Simulation summary

Compound & Space group & Theory & Result \\
\hline
triclinic C$_6$H$_6$BiCl$_4$N$_3$ & P$\bar{1}$ & r2SCAN+rVV10 shifted to the HSE06 gap & n(0) 1.90; electronic part of the relative permittivity (ε$_{el}$) 3.60; n(589 nm) 1.96; static electronic birefringence 0.258; Δn(589 nm) 0.296; Abbe number V$_d$ 19 \\
tetragonal Al$_2$CTe & I$\bar{4}$2d & r2SCAN shifted to the HSE06 gap & n(0) 2.85; electronic part of the relative permittivity (ε$_{el}$) 8.11; n(589 nm) 3.08; static electronic birefringence 0.154; Δn(589 nm) 0.194; direct optical absorption onset E$_{onset}$ at 1 μm⁻¹ 3.08 eV \\